N12 run on La2ScCu (space group P4mm) finished: avg. Fermi velocity v_F = 2.284 10⁵ m/s, direction-averaged Drude plasma frequency = 3.458 eV, free-carrier plasma energy in the ab plane = 3.738 eV, bare c-axis plasma frequency ω_p,c = 2.816 eV, orientationally averaged ρλ figure of merit = 12.71 10⁻¹⁶ Ω m², product of resistivity and electron mean free path in the ab plane = 11.01 10⁻¹⁶ Ω m²
r²SCAN run on Ca₂SrN₂ (space group P-3m1) finished: atomic volume = 18 Å³/atom
PET-OMat-S (machine-learned potential) run on Ti2InN (space group R3m) finished: atomic volume = 15 Å³/atom
GGA-PBEsol run on YOH (space group R-3m) finished: calculated E_gap = 2.7 eV [experiment: YOH (fcc): optical gap = 3.6 eV (film, direct allowed transitions, approximate value)]
r²SCAN+D3(BJ) run on SnZr₂S₂Se₄ (space group P3m1), +2.4% strain applied along the [11-20] axis finished: mean transverse strain ε_trans = -0.528 %
DFT-LDA run on elpasolite AlLiK₂H₆, at 4.5 GPa (remark: without LO-TO splitting) finished: maximum zone-center phonon frequency (no LO-TO splitting) = 1603 cm-1
vdW-DF2 run on CaSn2 (space group P-3m1) finished: formation energy from the elements = -0.4 eV atom⁻¹
DFT-LDA run on GaPtTa (space group F-43m) finished: electron effective mass = 0.17 m_e